Computed values

Calculations on a single H atom inserted into amorphous W2C (mean of the supercells, without zero-point correction) with r²SCAN (remark: not checked against measurements; a learned potential made the glass) yield a solution energy per atom at the most stable site relative to H2 gas of -0.07 eV.
With HSE06 at r²SCAN's lattice, we obtain for Sc substituting for Ga adjacent to a N self-interstitial in GaN (charge 0, C1 but nearly Cs symmetry, local vibrational mode: the 2nd highest of 3, an asymmetric Ga-N-Sc stretch) a mode frequency (harmonic) of 801 cm⁻¹.
Calculations on a free-standing (101) film of 6 cation layers cut from tetragonal (P42/nmc) Hf0.5Zr0.5O2 (indexed on a 3.6 × 3.6 × 5.2 Å cell, Hf and Zr in alternate planes, bare, doped with 2 Sm for Hf and 1 O vacancy per 45 Å² cell, dopants in the middle layers) with one-shot HSE06 on r²SCAN+rVV10 orbitals and geometries (remark: not checked against measurements; the doped film is only metastable; includes a rearrangement of a face) yield a solution energy of Sm taking up bixbyite Sm2O3 and giving off monoclinic HfO2 of -0.226 eV per Sm.
With ωB97M-V/C-PCM//B3LYP-D4, we obtain for Sn-O bond breaking by HF(aq) in SnO2 modeled as a Sn(OH)3-OSn(OH)3 cluster (6 additional explicit waters, etchant concentration 1 mol/L, via initial coordination of the entering group to the metal) (remark: this method missed its lab check; the change with temperature is unreliable; the vibrations don't confirm a saddle; the metal has fewer neighbors than in many solids, so may react far more easily than its film; the metal may hold too few waters; ωB97M-V's barriers on metals are below measured ones; forms with a further bridge, which can be much lower, were left out) a log10(k_Eyring/s⁻¹) per bond at 80 °C with 1 mol/L etchant of 4.0.
Calculations on cleavage through a sheet of Ge on Ir sites in the (111) plane of Ir (Fm-3m, No. 225) (Ge areal density 3.91 nm⁻², i.e. 1 per 4 in-plane primitive cells, uncharged cell, interlayer spacing 2.22 Å at the cut) with PBEsol on rescaled r²SCAN geometries (remark: the same calculation in r2SCAN missed its lab check) yield a segregation energy per Ge atom from the bulk to the relaxed fracture surface (negative for an embrittler) of -1.12 eV and a relative change in relaxed work of separation with respect to the pure crystal of -13.2 %.
Calculations on an O atom (bonded to 1 Ga and 2 Zn; 3.33 Å from the defect) at an O vacancy holding one H (charge +1; as H on metal; the missing O was bonded to 1 Ga and 2 Zn; nearest metals Ga at 1.7 Å, Zn at 1.9 Å, Zn at 2.1 Å, Ga at 3.2 Å and Zn at 3.2 Å) in Ga-Zn-O in the amorphous phase (Ga:Zn at. ratio 1:5) with r²SCAN (remark: such values missed their lab check; a learned potential made the glass) yield a ¹⁷O quadrupole coupling C_Q (eQV_zz/h) of 4.75 MHz and a quadrupole asymmetry parameter η of 0.34.
Calculations on the reaction Rh(C2H4)2(acac)* → Rh(C2H4)2* + acac* on Rh(111) precovered with 6.4 CH3 per nm² (1.57 nm² cell, acac: acetylacetonate) with harmonic transition-state theory on optB88-vdW//rev-vdW-DF2 (remark: the same calculation in rev-vdW-DF2 missed its lab check on clean surfaces' barriers; the barrier may be too high, as the path starts above the reactants' lowest state; the saddle is mainly another motion than the bond's breaking; may be too fast, as any rise to the separated fragments isn't counted) yield a log10 of the forward rate constant in s⁻¹ at 200 °C of -7.9, a log10 of the forward rate constant in s⁻¹ at 300 °C of -4.7, a log10 of the forward rate constant in s⁻¹ at 400 °C of -2.5 and a log10(reaction probability per collision from the gas) at 300 °C, site blocking by the layer ignored of -11.9.
Calculations on Ca substituting for Ga adjacent to N substituting for O in beta-Ga2O3 (C2/m, No. 12) (charge +3, spin 1/2, on the O site with 3 Ga at a mean 1.91 Å and the Ga site with 6 O at a mean 2.00 Å, about C1 symmetry, nucleus: Ga with 3 O at 1.78 to 1.79 Å and 1 N at 2.24 Å, 2.24 Å from the atom with the most spin) with HSE (remark: the isotropic part lacks core polarization) yield a ⁶⁹Ga principal hyperfine coupling constant (smallest in magnitude) of -20.1 MHz, an intermediate-magnitude principal value of the ⁶⁹Ga hyperfine tensor of -28.9 MHz and a ⁶⁹Ga principal hyperfine coupling constant (largest in magnitude) of -30.6 MHz.
With ωB97M-V/C-PCM//B3LYP-D4, we obtain for Si-O bond breaking by HF(aq) in SiO2 modeled as a Si(OH)2F-OSi(OH)3 cluster (microsolvated by 6 extra waters, 1 mol/L etchant, associative route) (remark: this method missed its lab check; the change with temperature is unreliable) a log10(k_Eyring/s⁻¹) per bond at 80 °C with 1 mol/L etchant of 4.8.
With PBEsol on HSE06 geometries, we obtain for Cl substituting for C adjacent to vanadium substituting for Si in 4H-SiC (P6_3mc, No. 186) (4H polytype, charge +1, spin 3/2, on the quasi-cubic site of C and the quasi-cubic site of Si, about Cs symmetry, nucleus: Si with 4 C at 1.88 to 1.90 Å, 5.62 Å from the atom with the most spin) a Voronoi atomic spin population ρ of 0.019 electrons.
Calculations on the aqueous cleavage of the Ge-Ge bond of GeH3-GeH3 (a cluster model of germanium) by NH2O⁻ (1 M etchant, +3 explicit H2O, direct reaction, no adduct formed) with ωB97M-V/SMD//B3LYP-D4 (remark: this method missed its lab check) yield a Gibbs free energy of the reactant complex relative to the separated reactants at 25 °C of 26.7 kJ/mol, a relative free energy of the post-cleavage intermediate carrying a new group on its center (25 °C, sum of isolated reactants set to zero) of 71.7 kJ/mol, a Gibbs free energy ΔG at 25 °C of the second transition state, in which the Ge–O bond forms and hydrogen is transferred, referenced to infinitely separated reactants of 114.1 kJ/mol and a product-complex free energy at 25 °C, referenced to the free reactants of 31.1 kJ/mol.
Calculations on the etch step (*Ge)2(*GeH)Si(OH) + H2O(g) → (*Ge)2Si(OH)2 + *GeH2 (H2O breaking the Si-Ge dimer bond) on slab of Si0.5Ge0.5(100) with OH and H bonded to the Si and Ge atoms of each dimer, respectively, on alternating sides of the row (central Si with r(Si–O) = 1.66 Å and r(Si–Ge) = 2.39, 2.39, 2.46 Å before reaction, scissile bond 2.46 Å, A_cell = 1.22 nm²) with RPBE//r²SCAN+rVV10 (remark: not checked against measurements; one random arrangement of the alloy) yield an adsorption energy E_ads before reaction (negative = exothermic) of -0.28 eV, a ΔE_rxn from isolated reactants to product of -0.27 eV and an E(product) − E(separated reactants) at the best site found of -0.36 eV.